Simulation summary

| Compound | Symmetry | Theory | Result |
|---|---|---|---|
| Ti₂WCu | Fm3̄m | r²SCAN | interband ε2 at 0.5 eV 56; interband ε2 at 0.75 eV 91; interband ε2 at 1 eV 49; interband ε2 at 1.25 eV 39; interband ε2 at 1.5 eV 35; interband ε2 at 2 eV 30 |
| Y₈ZnAs₃Te₄ | R3̄m | r²SCAN+rVV10 | interband ε2 at 3 eV 8.1; interband ε2 at 5 eV 9.7 |
| LaPt3Ga4 | P4/mmm | r²SCAN | interband ε2 at 3 eV 13; interband ε2 at 5 eV 6.6 |
| Y4PdSe3 | Cmmm | r²SCAN | interband ε2 at 0.5 eV 46; interband ε2 at 0.75 eV 32; interband ε2 at 1 eV 19; interband ε2 at 1.25 eV 12; interband ε2 at 1.5 eV 7.6; interband ε2 at 2 eV 7.2 |
| Co₂Ir | Immm | r²SCAN | interband ε2 at 3 eV 17; interband ε2 at 5 eV 6.6 |
| HfZrNi4In2 | P-6m2 | r²SCAN | interband ε2 at 3 eV 16; interband ε2 at 5 eV 9.3 |
| PtGeSb | P21/c | r²SCAN | interband ε2 at 0.5 eV 3.2; interband ε2 at 0.75 eV 14; interband ε2 at 1 eV 23; interband ε2 at 1.25 eV 22; interband ε2 at 1.5 eV 21; interband ε2 at 2 eV 20 |
| Pd21Sn2P6 | Fm-3m | r²SCAN | interband ε2 at 0.5 eV 106; interband ε2 at 0.75 eV 79; interband ε2 at 1 eV 53; interband ε2 at 1.25 eV 39; interband ε2 at 1.5 eV 25; interband ε2 at 2 eV 19 |
| Sr2Pd3CuSb4 | P-4m2 | r²SCAN | interband ε2 at 3 eV 8.9; interband ε2 at 5 eV 7.9 |
| Ag₅SnSe₅ | C2/m | r²SCAN | interband ε2 at 3 eV 8.7; interband ε2 at 5 eV 8.3 |
| Ca5CuZn4 | P4/mmm | r²SCAN | interband ε2 at 3 eV 6.4; interband ε2 at 5 eV 3.9 |
| Sr₄Pt₂Au | R3̄m | r²SCAN | interband ε2 at 0.5 eV 44; interband ε2 at 0.75 eV 51; interband ε2 at 1 eV 30; interband ε2 at 1.25 eV 17; interband ε2 at 1.5 eV 13; interband ε2 at 2 eV 6.0 |
| Ca₃NiIn₃Si₂ | P6̄2m | r²SCAN | interband ε2 at 0.5 eV 13; interband ε2 at 0.75 eV 16; interband ε2 at 1 eV 24; interband ε2 at 1.25 eV 30; interband ε2 at 1.5 eV 28; interband ε2 at 2 eV 26 |
| Sr₂Pt₄Al₅ | Fmmm | r²SCAN | interband ε2 at 0.5 eV 56; interband ε2 at 0.75 eV 58; interband ε2 at 1 eV 39; interband ε2 at 1.25 eV 29; interband ε2 at 1.5 eV 28; interband ε2 at 2 eV 16 |
| La₃Zn₃Ga₂ | Cmcm | r²SCAN | interband ε2 at 3 eV 11; interband ε2 at 5 eV 7.8 |
| La2Pt3AuSn4 | P-4m2 | r²SCAN | interband ε2 at 3 eV 10; interband ε2 at 5 eV 7.2 |